Simulation summary

Ba₉Te₂Se (space group C2/m) by r2SCAN meta-GGA → lowest zone-center optical phonon frequency (negative if imaginary) 14.76 1/cm
intermetallic Mo₅W (space group C2/m), on the lattice of Mn5W by GGA-PBEsol → lowest zone-center optical phonon frequency (negative if imaginary) 187.0 1/cm
lanthanum platinum arsenide (LaPtAs) (space group I4₁md), +3% biaxial strain in the (110) plane by r2SCAN meta-GGA → lowest zone-center optical phonon frequency (negative if imaginary) 34.63 1/cm
CsCl-type potassium hydride (space group Pm3̄m), +2.4% biaxial strain in the (001) plane, other dimensions held by GGA-PBEsol → lowest zone-center optical phonon frequency (negative if imaginary) 370.3 1/cm, ⟨ε∞⟩ 3.198, orientationally averaged refractive index in the long-wavelength limit 1.788, refractive index difference ne − no -0.010 [experiment: unstrained KH (Fm-3m): refractive index 1.453 (at 589 nm, 298 K)]